Simulation summary

In1 Ta3 (110) surface in P4/mmm, 4.8 Å film | HSE06 (remark: doubtful) | N(E) within ~0.2 eV of E$_F$: 0.603 states/eV per atom
TiCoNiCu, (110) film, about 8 Å thick, with Ag for the outermost Cu | PBEsol | calculated band gap: 0.00 eV
N2 Nb1 Sc1 (11-20) surface in P6$_3$/mmc, 7.6 Å film | LDA (remark: doubtful: it includes the strain energy of another functional's geometry) | surface energy σ: 3.41 J m-2
Co5 Cu1 in P-6m2 | HSE06 | calculated band gap: 0.00 eV